First-principles data

hybrid DFT (HSE06) gives PtCo$_3$N [Pm$\bar{3}$m] a calculated band gap of 0.0 eV.
DFT (PBEsol) gives CsNO3 [R3m] (remark: doubtful) a c lattice constant of 10.46 Å.
PET-OMat-S (machine-learned potential) gives ordered Sn$_{0.25}$Ge$_{0.125}$Si$_{0.625}$ [P3m1] (+0.8% biaxial strain in the (0001) plane) an elastic strain energy of 1.412 meV per atom and an average in-plane stress (σ$_{xx}$ + σ$_{yy}$)/2 (tensile > 0) of 1.147 GPa.
hybrid DFT (HSE06) predicts that VW$_3$ [Fm$\bar{3}$m] has a volume of 15 Å³/atom.
HSEsol gives Zn$_2$Co$_2$Ge [P$\bar{3}$m1] a wavenumber of the lowest-lying optical phonon at the Brillouin zone centre (negative if imaginary) of 125.8 1/cm.
DFT-LDA predicts that zincblende MgTe (+2% uniaxial strain along [001]) has an elastic strain energy of 0.983 meV per atom and a σ (uniaxial, tension positive) of 0.492 GPa.
MACE-MPA-0 (machine-learned potential) predicts that NbZr$_3$O$_8$ [P$\bar{4}$3m] has a bulk modulus B$_0$ of 209 GPa.
optB88-vdW predicts that Zn$_2$MgSr [R3m] has a calculated band gap of 0.0 eV.
r²SCAN+D4 predicts that InGaAl4N3P3 [Cm] (-1.5% uniaxial strain along [100]) has a calculated band gap of 0.8 eV.
DFT (PBEsol) gives InAl3N2P2 [P3m1] a wavenumber of the lowest-lying optical phonon at the Brillouin zone centre (negative if imaginary) of 70.73 1/cm.
DFT (r2SCAN) gives WMoAgCs$_3$O$_8$ [P3m1] (on the lattice of Cs3NaMoWO8) a wavenumber of the lowest-lying optical phonon at the Brillouin zone centre (negative if imaginary) of 32.13 1/cm.
DFT (PBEsol) gives CdMg$_5$Te$_6$ [Pm] a volume of 34 Å³/atom.
DFT (r2SCAN) gives Pd$_2$LaMgLi [I$\bar{4}$m2] (+0.8% uniaxial strain along [100]) a c lattice constant of 12.63 Å, a crystallographic density D$_x$ of 6.207 g cm⁻³, a mean NN distance of 2.787 Å, a shortest La–neighbor distance in the first coordination shell of 3.155 Å, a maximum first-shell bond length around lanthanum of 3.157 Å and a mean ε$_{trans}$ of -0.260 %.
PBEsol+D3 gives Ag2HgSiS3Se [Cm] a formation energy from the elements of -0.4 eV per atom.
DFT (r2SCAN) predicts that CaCsP [P4/nmm] (+1% biaxial strain in the (001) plane, other dimensions held) has a calculated band gap of 1.9 eV.
r²SCAN+SOC predicts that PtNbS$_3$Se [P3m1] has a N(E) within ~0.2 eV of E$_F$ of 0.382 states/eV per atom.
OFR2 gives ReW$_2$ [Cmmm] (remark: doubtful: it includes the strain energy of another functional's geometry) a formation energy from the elements of 0.1 eV per atom.
PET-OMat-S (machine-learned potential) predicts that Hg$_4$BeSSe$_4$ [R3m] has a bulk modulus B$_0$ of 46 GPa.
DFT-LDA gives AgLi [R$\bar{3}$m] a formation energy from the elements of -0.2 eV per atom.
DFT (PBEsol) gives TiCu$_2$Ag$_2$Se$_4$ [I$\bar{4}$2m] (on the lattice of Ag2Cu2TiS4) (remark: without LO-TO splitting) a highest-frequency Γ mode without LO–TO splitting of 369 1/cm.
Measurements on Cu2GeSe3 (monoclinic) find a band gap of 0.78 eV. revTPSS predicts that Cu$_2$GeSe$_3$ [P31m] has a calculated band gap of 0.0 eV.
hybrid DFT (HSE06) gives LiICl$_2$ [P6$_3$/mmc] a calculated band gap of 2.0 eV.
MACE-MPA-0 (machine-learned potential) predicts that V2TaSi2 [P4/mbm] (remark: without LO-TO splitting) has a highest-frequency Γ mode without LO–TO splitting of 437 1/cm.
BEEF-vdW gives SnIn$_2$GeTe$_6$ [P31m] (remark: doubtful: the gap is so narrow that the bands may be inverted) a hole effective mass (harmonic mean over directions) of 0.281 m₀.
DFT (PBEsol) predicts that NiScF$_6$ [R$\bar{3}$] (remark: doubtful) has a wavenumber of the lowest-lying optical phonon at the Brillouin zone centre (negative if imaginary) of 65.27 1/cm.
hybrid DFT (HSE06) predicts that MgCd$_4$S$_4$Se [R3m] (+1.6% biaxial strain in the (11-20) plane) has a calculated minimum direct band gap of 1.685 eV.
DFT (PBEsol) gives LaZnGa [P4/nmm] (remark: without LO-TO splitting) a highest-frequency Γ mode without LO–TO splitting of 186 1/cm.
PET-OMat-S (machine-learned potential) gives NiTaAs [P6$_3$/mmc] a bulk modulus B$_0$ of 185 GPa.
DFT (PBEsol) gives TlZnAs$_3$O$_6$ [R3] a single-crystal elastic constant C33 of 46.28 GPa, a single-crystal elastic constant C44 of 9.46 GPa, an isotropic Poisson ratio (VRH) of 0.354, a speed of sound (longitudinal, polycrystalline) of 2.598 km s⁻¹, a S-wave velocity of the polycrystalline material of 1.235 km s⁻¹ and a Debye temperature Θ$_D$ from the average sound velocity of 159.7 K.
DFT (r2SCAN) predicts that Y$_3$LaMg$_2$ [P4/mmm] has a N(E) within ~0.4 eV of E$_F$ of 1.174 states/eV per atom, a highest Γ-point phonon frequency of the simulation cell of 227.4 1/cm and a mixing energy relative to MgLa$_2$ and MgY$_2$ in the P4/mmm structure of 0.299 meV per atom.
DFT (r2SCAN) gives AlAgTa [P4/nmm] a ρλ product along [001] of 73.18 10⁻¹⁶ Ω m².
DFT (r2SCAN) gives Ta2CN [P3m1] a basal-plane resistivity scaling figure of merit (ρ$_{0λ}$) of 14.15 10⁻¹⁶ Ω m² and a ρλ product along [001] of 8.787 10⁻¹⁶ Ω m².